Calculated properties

We ran DFT (PBEsol) on MgOsO3 (R-3, no. 148) and found that its theoretical density is 8.525 g/cc, its mean nearest-neighbour distance is 1.980 angstrom, its unit-cell parameter c is 15.13 angstrom and its average nearest-neighbor distance at the 6-coordinate Os site is 2.018 angstrom.
When Ru2Co (Fmmm, no. 69) is calculated with DFT (PBEsol), the theoretical density is 11.21 g/cc, the mean nearest-neighbour distance is 2.515 angstrom, the lattice parameter a is 2.693 angstrom, the cell parameter along the b axis is 4.420 angstrom, the unit-cell parameter c is 13.00 angstrom and the average nearest-neighbor distance at the 8-coordinate Ru site is 2.578 angstrom.
Experimentally, Ru (hcp, P63/mmc) has a density of 12.41 g/cm³ (298 K). We ran DFT (PBE) on Ru (Fm-3m) and found that its theoretical density is 12.14 g/cc, its mean nearest-neighbour distance is 2.694 angstrom, its lattice parameter a is 3.809 angstrom and its average nearest-neighbor distance at the 12-coordinate Ru site is 2.694 angstrom.
We ran DFT (PBEsol) on YNiPb3 (Cmmm, no. 65) and found that its theoretical density is 10.14 g/cc, its mean nearest-neighbour distance is 2.688 angstrom, its lattice parameter a is 4.616 angstrom, its cell parameter along the b axis is 24.32 angstrom, its unit-cell parameter c is 4.487 angstrom and its average nearest-neighbor distance at the 3-coordinate Pb site is 2.743 angstrom.
When MgReAs2 (R3m, no. 160) is calculated with DFT (PBE), the theoretical density is 6.167 g/cc, the mean nearest-neighbour distance is 2.440 angstrom, the lattice parameter a is 4.139 angstrom, the unit-cell parameter c is 19.62 angstrom and the average nearest-neighbor distance at the 4-coordinate Re site is 2.402 angstrom.
Experiment gives SiO2 (P41212) a density of 2.26 g/cm³ (cristobalite, X-ray density, phase in fly ash sintered at 1200 C, X-ray diffraction) and a = 4.969, c = 6.926 Å (α-cristobalite, 303 K). When alpha-cristobalite silicon dioxide (P41212, no. 92) is calculated with DFT (PBE), the theoretical density is 2.165 g/cc, the mean nearest-neighbour distance is 1.625 angstrom, the lattice parameter a is 5.092 angstrom, the unit-cell parameter c is 7.111 angstrom and the shortest distance between silicon and a neighbouring atom is 1.625 angstrom.
When ordered PdGe0.5Si0.5 (P4/mmm, no. 123) is calculated with DFT (PBEsol), the theoretical density is 8.819 g/cc, the mean nearest-neighbour distance is 2.613 angstrom, the lattice parameter a is 2.974 angstrom, the unit-cell parameter c is 6.674 angstrom and the average nearest-neighbor distance at the 14-coordinate Pd site is 2.865 angstrom.
We ran PBE+D3(BJ) on AuTlS2 (P3m1, no. 156) and found that its theoretical density is 7.641 g/cc, its mean nearest-neighbour distance is 2.524 angstrom, its lattice parameter a is 4.164 angstrom, its unit-cell parameter c is 6.735 angstrom and its average nearest-neighbor distance at the 4-coordinate Tl site is 2.634 angstrom.
We ran r2SCAN meta-GGA on Ba3Hf2TiO9 (P4/mmm, no. 123) and found that its theoretical density is 7.647 g/cc, its mean nearest-neighbour distance is 2.200 angstrom, its lattice parameter a is 4.121 angstrom, its unit-cell parameter c is 12.29 angstrom and its average nearest-neighbor distance at the 6-coordinate Hf site is 2.073 angstrom.
As measured, CaPdF4 (I4/mcm) has a density of 4.58 g/cm³ (KBrF4 type, X-ray) and a = 5.521, c = 10.57 Å (KBrF4 type). When CaPdF4 (I4/mcm, no. 140) is calculated with DFT (PBEsol), the theoretical density is 4.623 g/cc, the mean nearest-neighbour distance is 2.048 angstrom, the lattice parameter a is 5.529 angstrom, the unit-cell parameter c is 10.46 angstrom and the average nearest-neighbor distance at the 4-coordinate Pd site is 1.986 angstrom.
When AgIn2Bi2 (I4mm) is calculated with PBE+D3(BJ), the theoretical density is 9.693 g/cc, the mean nearest-neighbour distance is 3.166 angstrom, the lattice parameter a is 3.347 angstrom, the unit-cell parameter c is 23.10 angstrom and the average nearest-neighbor distance at the 12-coordinate Ag site is 3.159 angstrom.
When pyrochlore Bi2Sn2O7 (Fd-3m) (+4.5% biaxial strain in the (001) plane) is calculated with DFT (PBEsol), the theoretical density is 8.062 g/cc, the mean nearest-neighbour distance is 2.168 angstrom, the distance from tin to the closest atom in its first coordination shell is 2.092 angstrom, the longest Sn–X distance (X = first-shell neighbor) is 2.135 angstrom and the relative change in the (001) interplanar spacing is -3.566 %.
When FeCo2Ni (P3m1, no. 156) is calculated with DFT (PBE), the theoretical density is 8.725 g/cc, the mean nearest-neighbour distance is 2.470 angstrom, the lattice parameter a is 2.496 angstrom, the unit-cell parameter c is 8.199 angstrom and the average nearest-neighbor distance at the 12-coordinate Fe site is 2.517 angstrom.
As measured, MnPt3 (Pm-3m) has a = 3.9 Å (cP4). We ran r2SCAN meta-GGA on Cu3Au-type MnPt3 and found that its theoretical density is 17.80 g/cc, its mean nearest-neighbour distance is 2.764 angstrom, its lattice parameter a is 3.909 angstrom and its average nearest-neighbor distance at the 12-coordinate Pt site is 2.764 angstrom.
When GeBi3SbSe7 (P3m1) is calculated with r²SCAN+rVV10, the theoretical density is 6.930 g/cc, the mean nearest-neighbour distance is 2.846 angstrom, the lattice parameter a is 4.089 angstrom, the unit-cell parameter c is 22.73 angstrom and the mean distance between the Se site and its first-shell neighbors is 2.922 angstrom.
Measurements on MgSiN2 (Pna21) find a density of 3140 kg/m³ (ceramic, 300 K). When MgSiN2 (P3m1) is calculated with DFT (PBE), the theoretical density is 3.011 g/cc, the mean nearest-neighbour distance is 1.793 angstrom, the lattice parameter a is 3.108 angstrom, the unit-cell parameter c is 5.299 angstrom and the average nearest-neighbor distance at the 4-coordinate Mg site is 2.017 angstrom.
When GaInAsN (P3m1, no. 156) is calculated with DFT-LDA, the theoretical density is 6.277 g/cc, the mean nearest-neighbour distance is 2.214 angstrom, the lattice parameter a is 3.565 angstrom, the unit-cell parameter c is 6.573 angstrom and the average nearest-neighbor distance at the 4-coordinate N site is 2.120 angstrom.
We ran DFT (PBEsol) on Hg7S5Se2 (I-4m2, no. 119) and found that its theoretical density is 7.731 g/cc, its mean nearest-neighbour distance is 2.567 angstrom, its lattice parameter a is 4.218 angstrom and its average nearest-neighbor distance at the 4-coordinate Hg site is 2.580 angstrom.
When RbScOSe (Pmm2, no. 25) is calculated with DFT (PBEsol), the theoretical density is 3.579 g/cc, the mean nearest-neighbour distance is 2.339 angstrom, the lattice parameter a is 3.551 angstrom, the cell parameter along the b axis is 4.473 angstrom, the unit-cell parameter c is 6.583 angstrom and the average nearest-neighbor distance at the 2-coordinate Sc site is 2.001 angstrom.
When cadmium aluminate (Pnma, no. 62) is calculated with DFT (PBE), the theoretical density is 5.021 g/cc, the mean nearest-neighbour distance is 1.847 angstrom, the lattice parameter a is 9.196 angstrom, the cell parameter along the b axis is 6.391 angstrom, the unit-cell parameter c is 5.185 angstrom and the average nearest-neighbor distance at the 4-coordinate Cd site is 2.229 angstrom.
When Mg3ZrSn2O9 (P-3m1) is calculated with DFT (PBE), the theoretical density is 4.368 g/cc, the mean nearest-neighbour distance is 2.069 angstrom, the lattice parameter a is 5.760 angstrom, the unit-cell parameter c is 7.217 angstrom and the average nearest-neighbor distance at the 12-coordinate Mg site is 2.819 angstrom.
When Ca2TlTaO6 (P4/mmm, no. 123) is calculated with DFT (PBE), the theoretical density is 6.466 g/cc, the mean nearest-neighbour distance is 2.164 angstrom, the lattice parameter a is 4.131 angstrom, the unit-cell parameter c is 8.449 angstrom and the average nearest-neighbor distance at the 6-coordinate Tl site is 2.142 angstrom.
As measured, MgSe (phase not stated) has a density of 4.21 g/cm³. When zincblende magnesium selenide is calculated with DFT (PBE), the theoretical density is 3.180 g/cc, the mean nearest-neighbour distance is 2.597 angstrom, the lattice parameter a is 5.997 angstrom and the average nearest-neighbor distance at the 4-coordinate Mg site is 2.597 angstrom.
When ordered Ga0.5Al0.5Bi (R3m, no. 160) is calculated with DFT (PBEsol), the theoretical density is 6.692 g/cc, the mean nearest-neighbour distance is 2.745 angstrom, the lattice parameter a is 4.488 angstrom, the unit-cell parameter c is 21.97 angstrom and the average nearest-neighbor distance at the 4-coordinate Bi site is 2.747 angstrom.